ωB97X-D3(BJ) run on the gas-phase reaction HfI4 + cyclo[OSiH2OSiH2OSiH2OSiH2] → Hf(OSiH2OSiH2OSiH2OSiH2I)I3, second reactant: a molecular model of a siloxane ring of four Si; surface modeled: silica (remark: the new group bends back onto the metal, which a surface may not allow) finished: ZPE contribution to the enthalpy of reaction = 2.2 kJ/mol
r²SCAN with semicore states run on amorphous In-Ga-Zn-O (In:Ga:Zn = 2:1:3), In atom (bonded to 5 O at 2.10 to 2.54 Å), pristine, quenched model 4 (remark: such values missed their lab check, which had only other elements; a learned potential made the glass) finished: ¹¹⁵In nuclear quadrupole coupling constant (C_Q) = -90 MHz
r²SCAN+rVV10 run on otherwise bare GaAs(110) with its in-plane lattice constants changed by −3.0%, reaction CH3* + H* → CH4(g) (recombinative desorption) at two bonded surface atoms (Ga-CH3 and As-H), A = 1.27 nm² per surface cell finished: transition-state Bader charge of the reacting As atom = -0.56 e, transition-state Bader charge of the reacting Ga atom = 0.87 e, transition-state Bader charge of the reacting H atom = 0.00 e, transition-state Bader charge of the reacting C atom = -0.40 e
GGA-PBEsol run on otherwise H-covered Si(001)-2×1, band of the antisymmetric Ge-H stretch of GeH3 bonded to Ge (2 modes per cell) at the reacting site after the step Ge2H6(g) → Ge2H5* + H* (at the two atoms of one dimer (bare Si and bare Ge)), 2.4 nm² cell (remark: the product may have lower forms) finished: intensity-weighted ⟨ν̃_harm⟩ = 2088 cm⁻¹